trigonal CoNiW2P4(11-20) slab (space group P-3m1, trigonal), film thickness 8.2 Å by DFT (PBEsol) → WF 4.9 eV
MoIr5Al4 (space group P4/mmm), (101) surface, 11.4 Å film by DFT (PBEsol) → WF 4.1 eV
tetragonal LaCoNiP2(100) slab (space group I-4m2, tetragonal), film thickness 5.7 Å by DFT (r2SCAN) → WF 3.3 eV
MgPd2Sb (space group Fm-3m), (110) surface, 4.6 Å film by hybrid DFT (HSE06) → WF 4.0 eV
ZrSn4S10, Cl substitutional on S (site 2 of 5) in a sheet, substituted fraction x = 1/20 by hybrid DFT (HSE06) (remark: doubtful) → WF 5.3 eV
YAu, (100)-oriented film, ca. 11 Å thick by BEEF-vdW → WF 3.5 eV
orthorhombic W3Ag(010) slab (space group Immm, orthorhombic), film thickness 8.8 Å by optB88-vdW → WF 5.1 eV
monoclinic Hf3ZnGa3(100) slab (space group C2/m, monoclinic), film thickness 9.5 Å by HISS → WF 4.0 eV